First-principles data

GGA-PBEsol run on MgCd3S3Te (space group Cm), antimony on the tellurium site (Sb_Te) (next to 3 Cd and 1 Mg), substituted fraction x = 1/4 (remark: doubtful) finished: net magnetic moment of the simulation cell (spin only) = 0.106 μB, largest on-site spin moment = 0.029 μB
HSE run on BaSr3S4(110) slab (space group P4/mmm), d_slab = 9.1 Å finished: mean NN distance = 2.995 Å, film thickness (nucleus to nucleus) = 6.349 Å, shortest nearest-neighbor distance = 2.934 Å
TASK run on Mg3AgCu2(110) slab (space group P4/mmm), d_slab = 4.4 Å (remark: doubtful) finished: density of states within about 0.2 eV of the Fermi energy = 0.442 states/eV per atom
GGA-PBEsol run on Ag3VSe4 (space group P-43m) (remark: doubtful) finished: electron effective mass = 3.63 m_e
PET-OMat-S (machine-learned potential) run on Co2Pt2Ni3 (space group C2/m) finished: bulk modulus K = 175 GPa
SG4 run on Sr3Mg2Zn7(100) slab (space group C2/m), d_slab = 9.3 Å (remark: doubtful: it includes the strain energy of another functional's geometry) finished: surface energy = 0.8 J/m²
SevenNet-l3i5 (machine-learned potential) run on Ti2Co3Si (space group P63/mmc), zirconium on the titanium site (Zr_Ti), substituted fraction x = 1/12 finished: substitutional energy = 0.1 eV
DFT-LDA run on Ta5Pd(101) slab (space group P4/mmm), d_slab = 12.4 Å (remark: doubtful: it includes the strain energy of another functional's geometry) finished: surface energy = 3.0 J/m²
r²SCAN run on Cd5S2Se3(100) slab (space group I-4m2), d_slab = 4.2 Å finished: VBM depth below vacuum = 6.0 eV
r2SCAN+SOC run on SrPdSn3 (space group I4mm), neutral antisite tin on the palladium sublattice (Sn_Pd), 25-atom supercell, referenced to the pure elements (remark: doubtful: it includes the strain energy of another functional's geometry) finished: energy of formation = 2.6 eV
MACE-MPA-0 (machine-learned potential) run on Be2HgZnS4(010) slab (space group Cm), d_slab = 9.2 Å finished: surface energy = 0.2 J/m²
r²SCAN run on Fe2Pt2PdNi(010) slab (space group Cm), d_slab = 7.6 Å finished: total magnetic moment per atom = 1.4 μ_B/atom